Calculated properties

Zr2TlN [P6_3/mmc] by r²SCAN -> magnetic moment 0.00 Bohr magnetons per atom
CaCdSi2O6 [C2/c] by r²SCAN -> magnetic moment 0.00 Bohr magnetons per atom
Li2SnTeO6 [Pnn2] by r²SCAN -> magnetic moment 0.00 Bohr magnetons per atom
BiSbO2I2 [Cm] by r2SCAN+rVV10 -> magnetic moment 0.00 Bohr magnetons per atom
SrHfO3 [Pnma] by r²SCAN -> magnetic moment 0.00 Bohr magnetons per atom
ScMgAuZn [F-43m] by r²SCAN -> magnetic moment 0.00 Bohr magnetons per atom
Mg2ZnBN3 [P63/mmc] by r2SCAN+rVV10 -> magnetic moment 0.00 Bohr magnetons per atom
ZrCl4 [P2/c] by r2SCAN+rVV10 -> magnetic moment 0.00 Bohr magnetons per atom